DFT results

alpha-quartz silica (No. 154), sulfur substitutional on oxygen paired with a fluorine substitutional on oxygen (S_O–F_O), net spin 1 μB at charge 0 and 0 μB at charge -1, in a metastable form at charge 0 | HSE06 hybrid DFT (remark: it has rearranged away from the named sites; one charge is never the lowest (negative U); one vibration describes it poorly; such values missed their lab check) | HR factor, q = 0, starting at the q = -1 geometry 77 | effective mode energy in charge state 0, one-dimensional 0/-1 configuration coordinate 20 meV | HR factor, q = -1, starting at the q = 0 geometry 99 | effective mode energy in charge state -1, one-dimensional 0/-1 configuration coordinate 31 meV | spectral width of the emission at T = 0 K (h⁺ capture, initial q = -1) 0.51 eV
silicon, substitutional bismuth paired with substitutional bismuth (Bi_Si–Bi_Si), net spin 1 μB at charge +1 and 0 μB at charge 0 | r2SCAN meta-GGA (remark: one charge is never the lowest (negative U); it has rearranged away from the named sites; the pair isn't bound at some charges; one vibration describes it poorly; from an extrapolated curve; such values missed their lab check) | HR factor, q = 0, starting at the q = +1 geometry 21
zinc-blende GaAs (F-43m), vacancy of As next to interstitial H, net spin 1 μB at charge +1 and 0 μB at charge 0 | r2SCAN meta-GGA (remark: one charge is never the lowest (negative U); one vibration describes it poorly; from an extrapolated curve; such values missed their lab check) | HR factor, q = +1, starting at the q = 0 geometry 64
bixbyite indium oxide (No. 206), tellurium substitutional on oxygen (Te_O), net spin 0 μB at charge +6 and 1 μB at charge +5, in a metastable form at charge +6 | DD-r²SCAN (remark: it has rearranged away from the named sites; a lower state was found; one charge is never the lowest (negative U); an unsure charge correction; one vibration describes it poorly; from an extrapolated curve; such values missed their lab check) | HR factor, q = +5, starting at the q = +6 geometry 82